First-principles data

formula	symmetry	case	functional	remark	²⁹Si isotropic hyperfine coupling constant [MHz]	²⁹Si dipolar hyperfine coupling T (A∥ = a_iso + 2T) [MHz]
zinc-blende SiGe	#216	B-for-Ge substitution next to a Si vacancy defect, an ordered alloy, charge 0, spin 1/2, about Cs symmetry, nucleus: Si with 4 Ge at 2.40 to 2.41 Å, 6.08 Å from the atom with the most spin, mean of 2 alike	PBEsol on HSE06 geometries	the isotropic part lacks core polarization	-13.2	-2.38